Computed values

When AlAs (aluminum arsenide) (P6_3mc, No. 186) is calculated with HSE06 hybrid DFT, the calculated smallest direct band-gap energy Eg,dir is 2.73 eV. In the lab, AlAs (phase not stated) shows a smallest direct gap of 3.05 eV (4 K).
When W4Sb3As3Se8 (P3, No. 143) is calculated with HSE06+D3, the calculated smallest direct band-gap energy Eg,dir is 1.19 eV and the volumetric mass density is 7.80 g/cm^3.
When Ta3IrIn3Bi8SbO28 (P1, No. 1) is calculated with HSE06 hybrid DFT, the calculated smallest direct band-gap energy Eg,dir is 2.40 eV, the calculated SOC-corrected band gap is 1.84 eV, the volumetric mass density is 8.82 g/cm^3 and the decomposition energy ΔEd (compound minus competing phases) is 21 meV atom⁻¹.
When CdCuLiSiSe2S2 (C2, No. 5) is calculated with HSE06 hybrid DFT, the calculated smallest direct band-gap energy Eg,dir is 2.45 eV and the calculated SOC-corrected band gap is 2.42 eV.
When MgBeTe2 (Pna21) is calculated with HSE06 hybrid DFT, the calculated smallest direct band-gap energy Eg,dir is 3.24 eV, the volumetric mass density is 4.35 g/cm^3 and the decomposition energy ΔEd (compound minus competing phases) is 38 meV atom⁻¹.
When ThUO4 (thorium uranium oxide) (P4/mmm, No. 123) is calculated with HSE06 hybrid DFT, the calculated smallest direct band-gap energy Eg,dir is 2.79 eV.
We ran HSE06 hybrid DFT on AlTe (aluminum telluride) (P2_1/c, No. 14) and found that its calculated smallest direct band-gap energy Eg,dir is 2.31 eV.
We ran HSE06 hybrid DFT on Al4PS2Br5 (Cmc2_1, No. 36) and found that its calculated smallest direct band-gap energy Eg,dir is 4.47 eV and its calculated SOC-corrected band gap is 4.28 eV.
When ZnSi2CN2 (P6_3mc, No. 186) is calculated with r2SCAN+rVV10, the calculated smallest direct band-gap energy Eg,dir is 4.35 eV.
We ran HSE06 hybrid DFT on Cu3PSe2S2 (Pmn2_1, No. 31) and found that its calculated smallest direct band-gap energy Eg,dir is 1.79 eV, its calculated SOC-corrected band gap is 1.77 eV, its volumetric mass density is 4.81 g/cm^3 and its decomposition energy ΔEd (compound minus competing phases) is 20 meV atom⁻¹.
When Ag2MnWO6 (silver manganese tungsten oxide) (P-31c, No. 163) is calculated with HSE06+D3, the calculated smallest direct band-gap energy Eg,dir is 2.93 eV, the calculated SOC-corrected band gap is 2.71 eV, the volumetric mass density is 7.44 g/cm^3 and the decomposition energy ΔEd (compound minus competing phases) is 16 meV atom⁻¹.
When RbCuZrSeS2 (Cmcm) is calculated with HSE06 hybrid DFT, the calculated smallest direct band-gap energy Eg,dir is 1.20 eV, the calculated SOC-corrected band gap is 1.18 eV, the volumetric mass density is 4.38 g/cm^3 and the decomposition energy ΔEd (compound minus competing phases) is 11 meV atom⁻¹.
When Bi2ZnO5 (bismuth zinc oxide) (Pbca, No. 61) is calculated with HSE06 hybrid DFT, the calculated smallest direct band-gap energy Eg,dir is 1.40 eV and the calculated SOC-corrected band gap is 1.40 eV.
We ran HSE06 hybrid DFT on BiAsO3 (P2_12_12_1, No. 19) and found that its calculated smallest direct band-gap energy Eg,dir is 3.70 eV and its calculated SOC-corrected band gap is 2.81 eV.
We ran HSE06 hybrid DFT on LiF (Pnma) and found that its calculated smallest direct band-gap energy Eg,dir is 9.93 eV. Experimentally, LiF (Fm-3m) has a band gap of 13.7 eV (single crystal, optical absorption).
When AlGaZnTeSe3 (P1, No. 1) is calculated with HSE06 hybrid DFT, the calculated smallest direct band-gap energy Eg,dir is 2.37 eV and the calculated SOC-corrected band gap is 2.25 eV.